Simulation summary

compound; symmetry; theory; me* [m0]
BaCu2Se2; I4/mmm; r2SCAN; 0.32